Calculated properties

We ran r2SCAN on tetragonal ordered BeTe0.5S0.5 in I-42d, no. 122 and found that its bulk modulus is 75 GPa.

We ran r²SCAN+rVV10 on PtSnSe in R3 and found that its bulk modulus is 122 GPa.

We ran r2SCAN on TiWO5 in Cm and found that its bulk modulus is 146 GPa.

When orthorhombic BaCaCu4O8 in Cmmm, no. 65 is calculated with r2SCAN, the bulk modulus is 77 GPa.

We ran r2SCAN on orthorhombic Zr2BN in Cmcm, no. 63 and found that its bulk modulus is 210 GPa.

When rhombohedral ScCm7Mo6O30 in R-3, no. 148 is calculated with r²SCAN+U, the bulk modulus is 132 GPa.

We ran PBEsol on hexagonal Ni3ZnGe2 in P6/mmm, no. 191 and found that its bulk modulus is 154 GPa.

When rhombohedral ordered PbAs0.25P0.75 in R-3, no. 148 is calculated with r²SCAN+rVV10, the bulk modulus is 18 GPa.

When CuSiPS in R3m is calculated with r²SCAN+rVV10, the bulk modulus is 101 GPa.

We ran r²SCAN+rVV10 on triclinic Zn4In15GaO4N16 in P1, no. 1 and found that its bulk modulus is 142 GPa.

When hexagonal Sc2SiBSe in P63/mmc, no. 194 is calculated with r2SCAN, the bulk modulus is 120 GPa.

When triclinic SnBi3Sb6 in P1, no. 1 is calculated with r²SCAN+rVV10, the bulk modulus is 36 GPa.